## cyclo[C(CH2CH3)(SiCl3)CHCHCHCH] adsorbed on Ru/Si-terminated CsCl-type RuSi(110)
RPBE//rev-vdW-DF2 results
remark: the same calculation in rev-vdW-DF2 missed its lab check
adsorption energy (negative if bound): 0.86 eV
formation energy (against CH4(g), SiH4(g), HCl(g) and H2(g)): 7.06 eV

## gaseous Si(SiH3)Cl, name: chloro(silyl)silicon
ωB97X-D3(BJ) results
Hirshfeld charge on the central Si atom: 0.18 e
Hirshfeld charge on the silyl ligand: -0.06 e
Hirshfeld charge on the Cl atom: -0.12 e